* Ca5Bi2O2 (Imma): r2SCAN shear modulus 31 GPa, Young's modulus 77 GPa
* PbZrO4 (P2/c): HSE06 calculated band gap 3.27 eV
* K2Ba4C12H7 (P-3m1): r²SCAN+rVV10 density 3.44 g/cm³, energy above competing phases 21 meV/atom, cohesive energy 5.08 eV/atom, states at Fermi level 0.13 per eV per atom
* UNTe (P4/nmm): r2SCAN formation energy -1.45 eV per atom
* BaAgZnAlTe4(001) surface (I-4): r²SCAN+rVV10 surface energy 0.43 J/m²
* Zr2Si3Te (Cmcm): r2SCAN shear modulus 44 GPa, Young's modulus 105 GPa
* BeAl2SnAs4 (Pmn21): HSE06 calculated least direct gap 1.64 eV
* CsNi20N4 (P4/mmm): r2SCAN density 6.93 g/cm³, energy above competing phases 83 meV/atom, cohesive energy 4.46 eV/atom, states at Fermi level 0.73 per eV per atom
* Ac2PtSn6 (Cmmm): r2SCAN shear modulus 28 GPa, Young's modulus 73 GPa
* Zn3BeSe4 (P-43m): r2SCAN shear modulus 35 GPa, Young's modulus 89 GPa
* Cs2Ba3Au18 (R-3m): r²SCAN+rVV10 formation energy -0.39 eV per atom
* InSbO4 (P4/m): r2SCAN volume 15.4 Å³ per atom
* LiZnAlAs2(001) surface (P-4m2): r2SCAN surface energy 0.78 J/m²
* Tl2Cr3O12 (Pbcn): r²SCAN+U bulk modulus 38 GPa
* AgBiI4 (P4122): r²SCAN+rVV10 net magnetic moment 0.00 μB per atom
* In2Ge2O7 (P21/c): r²SCAN+rVV10 net magnetic moment 0.00 μB per atom
* MoC (P213): r2SCAN net magnetic moment 0.00 μB per atom
* Ba4Zr4Al14Te (P2/m): r2SCAN mean surface energy of the equilibrium shape 0.60 J/m², share of the equilibrium shape on its main form of face 51 %, flatness of the equilibrium shape 2.3, elongation of the equilibrium shape 1.03, sphericity of the equilibrium shape 0.81, formation energy of a 5 nm particle -0.363 eV per atom
* GaCl2F (Immm): r2SCAN volume 20.1 Å³ per atom
* Y2O2(CO3) (Cmcm), (100) slab: r2SCAN surface energy 0.77 J/m²
* ordered Ta0.5Nb0.5S2 (P-6m2): r²SCAN+rVV10 volume 19.5 Å³ per atom
* TaReO6 (P4/n): HSE06 calculated least direct gap 2.17 eV
* BaLa2O4(100) surface (Pnma): r²SCAN+rVV10 surface energy 0.97 J/m²
* Hg4CdS5 (P3m1), interstitial H: r²SCAN+rVV10, against HSE06's band edges formation energy of interstitial H⁺ at the valence-band top 0.21 eV
* Zr4Te8F (P3m1): r2SCAN density 5.85 g/cm³, cohesive energy 4.36 eV/atom, states at Fermi level 0.333 per eV per atom
* RaSnO3 (P63/mmc): r2SCAN bulk modulus 132 GPa
* double perovskite Ba2LuNbO6: HSE06 calculated band gap 4.59 eV
* V3(PO4)2 (Cmce): r²SCAN+U volume 10.3 Å³ per atom
* Y2Bi12HfRuO24 (R-3): r2SCAN volume 16.9 Å³ per atom
* Ba2FeTaO6 (Fm-3m), ion: H, by: interstitial, directions: 1: a search for hops corrected in HSE06 (with a learned potential, which alone relaxed some or all structures) migration barrier for interstitial H along the easiest path, by HSE06 0.67 eV
* DyPdIn(11-21) surface (P-62m): r2SCAN adsorption energy of whole CH4 in r2SCAN -0.22 eV
* CrNb2O3 (P4/mmm): r2SCAN formation energy -2.05 eV per atom